First-principles data

At the DFT-HSE06 level, tetragonal silica in I-42d, tetragonal (+3% uniaxial strain along [110]) shows a computed band gap of 7.45 eV. In experiments on unstrained SiO2 (phase not stated), the band gap is 9.0 eV (indirect).